DFT results

[r2SCAN+rVV10] ruthenium (10-10) surface, bare before adsorption, with 4.4 × 10¹⁴ F atoms/cm² adsorbed, reaction F(g) → F(surface), 0.92 nm² cell (remark: this method missed its lab check; its electronic state is in doubt; r2SCAN+rVV10's magnetism here may be an artefact): avg. reaction energy, zero to current coverage = -4.43 eV
[rev-vdW-DF2//r2SCAN+rVV10] reconstructed SrO-terminated tetragonal SrTiO3(001) after hydroxylation, with bridging OH on two Sr and lattice OH, in which 5.0 OH per nm² have been replaced by Br, reaction OH(surface) + 1/2 Br2(g) → Br(surface) + 1/2 O2(g) + 1/2 H2(g), 1.21 nm² cell (remark: not checked against measurements; a rebuilt layer, which a real surface needn't reach): avg. reaction energy, zero to current coverage = 1.20 eV